{"formula": "molecule of O2 occupying an interstice in an amorphous oxide of In and Ga in the atomic ratio 1:1", "case": "mean over sites beside voids", "xc": "r²SCAN + transition-state theory", "remark": "a learned potential made the glass; not checked against measurements; only 4 of 8 sites gave a value; it may sooner change its charge at most sites; a lower hop is often missed; one hop doesn't show how mobile it is", "log10 of the lowest-barrier hop's rate per second (charge 0, O2 moves to another place, at 100 °C)": -20.5, "log10 of the lowest-barrier hop's rate per second (charge 0, O2 moves to another place, at 250 °C)": -11.1, "log10 of the lowest-barrier hop's rate per second (charge 0, O2 moves to another place, at 400 °C)": -5.9}
{"formula": "interstitial H in amorphous InGaZnO4 (cooled at 3 K/ps)", "case": "mean over sites", "xc": "r²SCAN + transition-state theory", "remark": "a learned potential made the glass; not checked against measurements; leaves out hops that are too fast for the theory, which lowers the mean", "log10 of the lowest-barrier hop's rate per second (charge +1, the proton moves to another O, at 400 °C)": 8.4}
{"formula": "V_O defect in amorphous In-Ta oxide, In/Ta = 5/1", "case": "mean over sites", "xc": "DD-PBE0 + transition-state theory with r²SCAN prefactors", "remark": "a learned potential made the glass; not checked against measurements; leaves out hops that are too fast for the theory, which lowers the mean", "log10 of the lowest-barrier hop's rate per second (charge +2, the vacancy moves, at 100 °C)": 3.7, "log10 of the lowest-barrier hop's rate per second (charge +2, the vacancy moves, at 250 °C)": 6.4, "log10 of the lowest-barrier hop's rate per second (charge +2, the vacancy moves, at 400 °C)": 7.3}